Calculated properties

magnesium cadmium platinum oxide MgCdPtO4 (Cc, No. 9) / derived from HSE06, and from the study of doping limits (r2SCAN, against HSE06's band edges) / separation of the n-type and p-type Fermi-level pinning energies 0.86 eV
BaAc2Al2TiO9 (Cmmm, No. 65) / r²SCAN / magnetic moment 0.00 μB per atom
LiReO3 (R3c) / r²SCAN / K0 151 GPa
intermetallic TiNiPt3Zn3 (Pm, No. 6) / r²SCAN / magnetic moment 0.00 μB per atom